Computed values

Formula	Symmetry	System	Theory	Result
La2Sb4O8BrCl	I4/mmm	-	PBEsol	ΔHf -2.06 eV atom⁻¹
Ag8Zn2Ga	-	film with its surfaces parallel to the (001) planes, about 12 Å thick (on the ordered crystal's own axes), with Mg for the outermost Ag	PBEsol	DOS near EF (about ±0.2 eV) 0.302 states/eV per atom
Zr2MoGe2	P4/mbm	-	r²SCAN	unit cell dimension a 6.827 Å; c 3.832 Å; theoretical density 7.878 g/cm3; average nearest-neighbor distance 2.625 Å; shortest interatomic distance 2.540 Å
InGeGaTe3	P3m1	point defect Te_i (q = 0), 24-atom cell	LDA	DOS near EF (about ±0.4 eV) 0.361 states/eV per atom